α-LiAlO$_2$, (11$\bar{2}$0) face, d$_{slab}$ = 7.1 Å by HSE06@PBE → IP 7.01 eV
Ni3Si (Pm-3m), (111) surface, 6.1 Å film by GGA-PBE → work function Φ 4.92 eV
monoclinic GaBAl$_2$As$_2$Sb$_2$ (Cm) by GGA-PBEsol → theoretical density 4.787 g/cm^3, mean nearest-neighbour (NN) spacing 2.328 angstrom, a 13.26 angstrom, b 4.000 angstrom, c 6.996 angstrom, conventional-cell β 99.37 deg
hexagonal Li$_3$Bi (P6$_3$/mmc), (0001) face, d$_{slab}$ = 16.9 Å by SCAN → electron affinity (EA) 2.24 eV